Simulation summary

At the PBE with ACBN0's U's level, rhombohedral TlCrS2 [R3m, No. 160] shows a calculated band gap by ACBN0 of 0.11 eV.